{"formula": "VCo2NiSi5", "sg": "P3m1, No. 156", "xc": "vdW-DF-C09", "remark": "doubtful: it includes the strain energy of another functional's geometry", "energy of formation [eV per atom]": -0.5}